Pca2_1 HfO2 (001) slab in vacuum (6 cation layers), polar along c, 1×2 in-plane supercell, 2 ion pairs adsorbed (OH⁻ on the positive side, H⁺ on the negative side), 1 substitutional magnesium on hafnium sites and 1 oxygen vacancy per 52 Å² supercell, dopants in the cation plane nearest the positive polar surface | LDA on r2SCAN+rVV10 geometries (remark: not checked against measurements) | solution energy (taking up rock-salt MgO and giving off monoclinic HfO2): 0.477 eV per Mg
Ir(111) surface with a 1/4 ML (2×2) oxygen overlayer in fcc hollow sites, surface Ir atom (bonded to 9 Ir, and to N of the adsorbate; 1.1 Å below the adsorbate-free surface's top heavy atom) beside reacted SiH(NMe2)3 (rearranged), adsorbed at an areal density of 0.98/nm² | r2SCAN+rVV10 (remark: other products may be lower) | shortest Ir-Ir bond distance: 2.68 Å | maximum bond distance r_max(Ir–Ir): 2.76 Å | Ir(surface)-N(adsorbate) bond distance: 2.36 Å
amorphous In-Ga-Zn oxide (In:Ga:Zn = 5:1:3), Zn atom (bonded to 4 O; 3.85 Å from the defect) at interstitial H (charge -1; as a hydroxyl; nearest metals In at 2.5 Å, In at 2.6 Å, In at 2.6 Å, In at 2.7 Å and Zn at 3.4 Å) | r2SCAN meta-GGA (remark: such values missed their lab check; a learned potential made the glass; it may ionize in a larger cell; metals trap two of the electrons, and in HSE06 such forms are almost never as stable as charge +1; includes a lasting rearrangement of the glass) | ⁶⁷Zn quadrupolar coupling constant C_Q: -21.6 MHz | electric field gradient asymmetry parameter: 0.42
SOCl2 on (1×1)-H/Ru(0001), H at fcc sites, molecularly adsorbed at 0.99 per nm² | vdW-DF2 (remark: not checked against measurements) | binding energy to the surface (negative if bound): -0.35 eV
amorphous In-Zn-O (In:Zn = 2:1) containing one interstitial O2 molecule, at a site beside a void where it rests at charge 0 as a triplet O2 molecule, with O bonded to Zn at 2.20 Å, and O bonded to Zn at 2.22 Å, Fermi level at the conduction band minimum, against O2 gas | r2SCAN meta-GGA (remark: a learned potential made the glass; not checked against measurements, and a related check on crystals missed; without dispersion; one site in one model) | formation energy of the defect in the 0 charge state: 0.81 eV | formation energy of the defect in the -2 charge state: -0.12 eV
SiO2-on-silicon system with (001) substrate orientation, O atom (bonded to 2 Si at 1.62 to 1.63 Å with an angle of 128°; 2.9 Å from the defect's centre; 2.1 Å into the amorphous SiO2 from the interface) at an O dangling bond (backed by one Si) with F in place of the O (charge 0; 3.9 Å into the amorphous SiO2 from the interface) in a stack | PBEsol ΔSCF on HSE06 geometries (remark: atoms' shifts narrowly missed their lab check; one small model of the interface) | oxygen 1s binding energy minus its average over the interior of the amorphous SiO2 lacking the defect: -0.53 eV | ΔE_init(O 1s) relative to the mean binding energy inside defect-free a-SiO2: 0.02 eV | core-hole relaxation contribution to the O 1s chemical shift vs. the defect-free a-SiO2 interior average: -0.55 eV
non-crystalline InGaZnO4, O atom (bonded to 3 In and 1 Zn; 3.21 Å from the defect) at an O vacancy (charge 0; the missing O was bonded to 2 In, 1 Ga and 1 Zn; nearest metals In at 2.0 Å, In at 2.1 Å, Ga at 2.4 Å, Zn at 2.4 Å and In at 3.2 Å) | r2SCAN meta-GGA (remark: not checked against measurements; a learned potential made the glass; with the core hole its sign may differ) | initial-state O 1s core-level shift (CLS) from the mean O binding energy in the defect-free film: -0.34 eV | initial-state chemical shift of the O 1s XPS binding energy from the same atom's defect-free value: -0.29 eV
gaseous ScCl3(OH2)⁺, doublet, cation of: aquatrichloroscandium | ωB97X-D3(BJ) | q_Hirshfeld(Sc): 0.70 e | min. signed Hirshfeld charge on one Cl atom: -0.14 e | maximum Hirshfeld atomic charge q_max(Cl): 0.04 e | Hirshfeld charge on the aqua ligand: 0.35 e | Hirshfeld spin on Sc: 0.00 | minimum Cl atomic spin population (Hirshfeld): 0.00
substitutional In on the Ni site 4.4 Å below the Ni-terminated δ-Ni2Si(100) surface, axis convention b < a < c | RPBE on rescaled rev-vdW-DF2 geometries (remark: the same calculation in rev-vdW-DF2 missed its lab check on pure metals; the clean slab may be magnetic) | substitutional formation energy E_f (μ_In from gaseous InH3 minus 3/2 H2, μ_Ni from ferromagnetic solid Ni): 0.87 eV
monoclinic HfO2 (P21/c), interstitial Mo, net spin 0 μB at charge 0 and 1 μB at charge -1, in a metastable form at charge 0 | DD-r2SCAN (remark: a lower electronic state was found; the carrier changes its orbital on the way; from an extrapolated curve; such barriers missed their lab check, and real ones can be far lower) | electron capture barrier Eb (classical, CCD, initial charge state q = 0): 0.00 eV
a-SiCN:H with 21 at.% H (modeled as Si46N32C26H28), reaction Si-C + H2O → Si-OH + H-C of one molecule with one Si-C bond, scissile bond of 1.91 Å chosen to give a low-energy product, attacked Si center bearing 2 N and 2 C, departing C bearing 1 H and 3 Si, angled 84°, 114° and 122° from that bond | transition-state theory on r2SCAN+rVV10 (remark: not checked against measurements; the glass is a bond-switching model; this glass's gap and easiest reactions may be those of defects; no tunnelling or back reaction) | lg k at 400 °C (rate constant k in s⁻¹, reactant molecule already beside the bond): 0.1 | log10 of the number of reactions per bond per second at 400 °C when equilibrated with the gas at 1 bar: -2.0 | lg k at 900 °C (rate constant k in s⁻¹, reactant molecule already beside the bond): 4.8 | log10 of the number of reactions per bond per second at 900 °C when equilibrated with the gas at 1 bar: 0.9
amorphous In-Ga-Zn-O (In:Ga:Zn = 1:3:6), O atom (bonded to 1 In and 2 Zn; 3.14 Å from the defect) at an O vacancy (charge +2; the missing O was bonded to 1 In, 2 Ga and 1 Zn; nearest metals Zn at 2.3 Å, In at 2.6 Å, Ga at 2.8 Å, Ga at 2.9 Å and Ga at 3.1 Å) | LAK on r2SCAN geometries (remark: such values missed their lab check; a learned potential made the glass) | ¹⁷O quadrupole coupling constant (C_Q): 3.96 MHz